First-principles data

compound, symmetry, case, method, remark, computed band gap [eV]
BiSbSTe2, Cm, "two-dimensional structure, 1 layer", rev-vdW-DF2, -, 1.02
Ga2PSb, Cm, -, DFT-HSE06, -, 1.05
Zr3TaSe8, R-3m, -, HISS, -, 0.00
ZrS, -, "(100)-oriented film, about 9 Å thick, with O for the outermost S", TM, -, 0.00
FeCoPt2, Cm, "(010) surface, 6.7 Å film", DFT-HSE06, -, 0.00
Pb4SnSe2Te3(010) surface, Cm, 4.4 Å film, HSEsol, -, 1.76
AgTaO3, Pm-3m, -, DFT-HSE06, -, 3.45
CmO, Fm-3m, -, HSEsol, not the ground state; doubtful, 0.00
ScSH(11-20) surface, P-6m2, 5.2 Å film, HSE03, -, 1.61
AgZnGaTe3, Cm, "(010) surface, 6.5 Å film", DFT-HSE06, -, 1.83
BaSr(110) surface, I41/amd, 10.1 Å film, N12-SX, -, 0.00
ReCr2O6, P42/mnm, "(100) surface, 4.5 Å film", DFT-PBEsol, -, 0.00
Ag3CuIn3(10-10) surface, P63/mmc, 14.4 Å film, HSEsol, -, 0.00
Rh3Al4, C2/m, -, DFT (LDA), -, 0.00
Cs2PdSb2(010) surface, Cmcm, 22.6 Å film, DFT-HSE06, -, 1.28
Hf2VN3(10-10) surface, P-3m1, 8.1 Å film, HSE12+SOC, doubtful, 0.00
HfTa2Ge2(100) surface, P4/mbm, 10.4 Å film, vdW-DF3-opt2, -, 0.00
ZrSnSe4, C2/m, -, rev-vdW-DF2, -, 0.00
NaTiS2, -, "(11-20)-oriented film, about 10 Å thick, with K for the outermost Na", DFT-HSE06, -, 0.00
FeAsTe(010) surface, P21/c, 9.1 Å film, DFT-r2SCAN, -, 0.15
Li2Al2SeTe3, C2, -, DFT-PBEsol, -, 2.26
Ba4LaO5(100) surface, I4, 17.1 Å film, WC, -, 0.00
CaV3O8, C2/m, -, PBEsol+DMFT, -, 0.41
GaAl3As2Sb2(11-20) surface, P3m1, 4.2 Å film, DFT-r2SCAN, -, 1.92